Computed values

crystal & space group & system & method & remark & result & experiment \\
\hline
ordered BaMg2Zn0.5Cd0.5Cu & P4mm, No. 99 & - & r2SCAN+rVV10 & - & computed energy band gap 0.00 eV & - \\
Fe6Pt3PdNi2 & P4/mmm & - & SevenNet-0 (machine-learned potential) & - & c44 72.07 GPa; Poisson's ratio (Voigt–Reuss–Hill average) 0.375; vL (polycrystal) 4.509 km/s; speed of sound (shear waves, polycrystal) 2.014 km/s; Debye temperature ΘD from the average sound velocity 288.3 K & - \\
Pt2In & P63/mmc & at 15 GPa & r²SCAN & - & relative change in volume ΔV/V0 -6.462 % & - \\
Ti3AlC2 MAX phase & - & - & vdW-DF-cx & - & mean density of states in a window of roughly ±0.4 eV centred on EF 0.325 states/eV per atom & - \\
ordered Ba0.5Sr0.5SeO4 & P-3m1, No. 164 & - & LDA & - & bulk elastic modulus 62 GPa & - \\
Mg2MoInO6 & R3, No. 146 & - & MS1 & - & cell volume per atom 11.2 Å^3/atom & - \\
SnH2F2 & C2/c, No. 15 & - & LDA & doubtful: it includes the strain energy of another functional's geometry & formation enthalpy -1.36 eV atom⁻¹ & - \\
BaLaBiZrO6 & R3, No. 146 & - & r2SCANh & - & computed Eg^dir 4.896 eV; median ħω of optical transitions 8.586 eV & - \\
MgTaO3 & Cmcm, No. 63 & - & HSE & - & mean density of states in a window of roughly ±0.2 eV centred on EF 0.092 states/eV per atom & - \\
HfTi2Pt4Sb4 & Ama2 & - & AM05 & doubtful: it includes the strain energy of another functional's geometry & energy difference ΔE with respect to the I-42m ordered configuration -2.406 meV per atom & - \\
ordered Sc2Si1.5Ge0.5O7 & R-3m, No. 166 & - & HSE & - & strong-absorption onset (α = 10 μm⁻¹) 6.549 eV; reflectance at 589 nm 9.956 %; refractive index at 589 nm 1.922; absorption index k at 589 nm 0.000; refractive index at 193 nm 2.440; absorption index k at 193 nm 0.110 & - \\
CrTe3 & P21/m, No. 11 & - & optB88-vdW & - & net magnetic moment μ 0.47 μ_B/atom & - \\
U3O8 & P-62m, No. 189 & - & GGA-PBEsol & - & formation enthalpy -3.15 eV atom⁻¹ & U3O8 (Amm2): formation enthalpy -3535 kJ/mol (298 K) \\
NiMnO2F2 & Cmmm, No. 65 & - & rVV10 & not the ground state & lowest ω_opt(Γ) (< 0 if imaginary) 64.09 cm-1 & - \\
W2Nb3C5 & R-3m, No. 166 & - & GGA-PBEsol & - & mean density of states in a window of roughly ±0.2 eV centred on EF 0.403 states/eV per atom & - \\
MnTe & P4/nmm & on the lattice of CoTe & PBEsol+SOC & - & mean density of states in a window of roughly ±0.2 eV centred on EF 0.867 states/eV per atom; maximum spin magnetic moment on a single atom 1.800 μB; maximum absolute local orbital moment 0.036 μB & unstrained MnTe (NiAs type, P63/mmc): ordered moment 5 μB (for Mn) \\